First-principles data

DFT-HSE06 gives tetragonal Be₈SiC₅ (#115) a calculated lowest direct bandgap of 1.55 eV. PBEsol+DMFT at 600 K with a fixed double counting, paramagnetic predicts that tetragonal CrTiTaS₂ (#107) (double counting: fixed, bands: pbesol, kelvin: 600) has an Eg (DMFT, paramagnetic) of 0.0 eV, an effective mass enhancement from dynamical mean-field theory of 1.14, a linear specific-heat coefficient γ (DMFT, per f.u.) of 4.0 mJ/(mol K²), a DMFT persistent local moment of 0.08 μB and a highest DMFT-calculated instantaneous local moment along the quantization axis of 1.73 μB. r²SCAN+U predicts that AgTiO2 (Cmc21) has a ΔHf of -2.4 eV atom⁻¹. DFT-r2SCAN gives hexagonal Y₇B₃ (#186) a ΔHf of -0.1 eV atom⁻¹. diffusion Monte Carlo on cohesion (with LDA's fixed nodes, against r²SCAN+rVV10) gives Ba6Si2OS (P21/c) a ΔE_coh (DMC − DFT) of -0.46 eV atom⁻¹. r²SCAN+rVV10 predicts that orthorhombic IrV₂O₇ (#52) has a net magnetic moment μ of 0.0 Bohr magnetons per atom. DFT-r2SCAN predicts that rhombohedral hafnium mononitride (#166) has a shear modulus of elasticity of 177 GPa and an E of 438 GPa. As measured, HfN (Fm-3m) has a Young's modulus of 420 GPa (ceramic, 298 K, stoichiometric, porosity unknown). As measured, HfN (rock salt, Fm-3m) has a shear modulus of 174 GPa. r²SCAN+U predicts that monoclinic CaTiP₂O₆ (#4) (remark: the magnetic order is undecided) has a largest atomic magnetic moment of 0.70 μB and an energetic preference for ferromagnetism over the lowest-lying alternative ordering of -1 meV per magnetic atom.